Calculated properties

hexagonal La2O3 (P-3m1), N on O's site next to Si on La's site, charge +3, spin 1/2, on the O site with 4 La at a mean 2.39 Å, about C1 symmetry, nucleus: Si with 3 O at 1.63 to 1.64 Å and 1 N at 1.82 Å, part of the defect, 1.82 Å from the atom with the most spin / PBEsol on HSE06 geometries (remark: the isotropic part lacks core polarization) / isotropic ²⁹Si hyperfine coupling a: 21.3 MHz / axial ²⁹Si hyperfine coupling b (A∥ = a + 2b): -1.07 MHz
α-quartz SiO2 (P3221), C on O's site next to interstitial Li, charge 0, spin 1/2, about C1 symmetry, nucleus: C with 3 Si at 1.83 to 1.86 Å, part of the defect and with the most spin / PBEsol on HSE06 geometries / isotropic ¹³C hyperfine coupling a: 51.1 MHz / axial ¹³C hyperfine coupling b (A∥ = a + 2b): 65.2 MHz / net spin on the atom (in its Voronoi cell): 0.773 electrons
Langmuir–Hinshelwood step TaBr5* + Si* → TaBr4* + SiBr* on Si-precovered (11.8 Si per nm²), Si-terminated TaSi2(10-12), 1.53 nm² surface supercell / rev-vdW-DF2 (remark: this method missed its lab check on clean surfaces' barriers; the surface itself rearranges) / activation barrier from the separately adsorbed reactants: 0.69 eV
GaAlAs2:Zn (P-4m2, 12.5% of Ga sites, [Zn] = 1.4×10²¹ cm⁻³), ordered alloy, neutral dopants in a periodic supercell, undoped r2SCAN lattice parameters, without SOC / HSE06 on r²SCAN geometries (remark: not checked against measurements) / energy of the conduction valley at Γ relative to the band edge (undoped host): 0.049 eV / change on doping in the energy of the conduction valley at Γ relative to the band edge: -0.008 eV / energy of the conduction valley at 0.94 of the way from Γ to M relative to the band edge (undoped host): 0.254 eV / change on doping in the energy of the conduction valley at 0.94 of the way from Γ to M relative to the band edge: -0.054 eV
Na2Si2O5 in non-crystalline form, reaction Na-O + NH3 → Na-NH2 + H-O of one molecule with one Na-O bond, at one 2.2 Å bond picked for a low transition state and for a low product, with the attacked Na bonded to 3 O, and the leaving O to 1 Si and 2 Na at angles of 87° and 145° to the bond, in the product / r²SCAN+rVV10 (remark: a learned potential made the glass; other bonds change too) / distance from the attacked Na to the leaving O: 4.70 Å / distance from the attacked Na to the molecule's N: 2.38 Å / distance from the molecule's N to the transferred H: 4.33 Å / distance from the leaving O to the transferred H: 0.98 Å
gas-phase ligand exchange between TiH3Cl and BH3 to form TiH4 and BH2Cl / collision-limit rate theory on ωB97M-V//ωB97X-D3(BJ) (remark: not checked against measurements; no saddle was found, and the real rate may be far lower; the pair may be trapped as a complex) / log10 of an upper bound on the reaction probability per collision (100 °C, high-pressure limit): -15.7 / log10 of an upper bound on the reaction probability per collision (200 °C, high-pressure limit): -12.5 / log10 of an upper bound on the reaction probability per collision (300 °C, high-pressure limit): -10.3 / log10 of an upper bound on the reaction probability per collision (400 °C, high-pressure limit): -8.8
antipolar orthorhombic (Pbca) ZrO2 with Be on 3.12% of the cation sites and compensating vacancies on 1.56% of the O sites, clamped to the polar phase's (111) plane at +2% biaxial strain, in its own lowest orientation, one quasi-random Zr31BeO63 cell / DFT (LDA) (remark: not checked against measurements) / shortest edge of the pseudocubic cell: 5.042 Å / middle edge of the pseudocubic cell: 5.076 Å / longest edge of the pseudocubic cell: 5.262 Å
HfO2(-111) (monoclinic, fluorinated, 18.3 F/nm²), one impact of a neutral 25 eV Ne atom, normal incidence, aimed 0.1 Å from the highest Hf atom, on a line passing 0.54 Å from an F 1.8 Å above the top and 0.10 Å from an Hf at the top, slab at 0 K / r²SCAN molecular dynamics (remark: one trajectory, not a mean) / kinetic energy of the atoms that stay (at the run's end, after 205 fs): 6.13 eV / gain in potential energy (at the run's end, after 205 fs): 10.70 eV / energy carried off by the damping that stands for the surrounding solid (at the run's end, after 205 fs): 3.97 eV